Computed values

Calculations on interstitial Be at the threading mixed (a+c) dislocation in Al1 N1 (P6₃mc) (b = 1/3⟨11-23⟩, line direction [0001], slip plane (11̄00), lowest-energy core found, one defect every 10.0 Å along the line) with DFT-r2SCAN yield a nearest-neighbor distance of Be at the dislocation core, charge state 0 of 1.57 Å, a Löwdin Q(Be), core site, charge state 0 of 1.54 e, a distance r from the core center, most stable site, charge state 0 of 3.4 Å and a ΔV/V (Voronoi) of its most favorable site in the clean core (q = 0) of 9.5 %.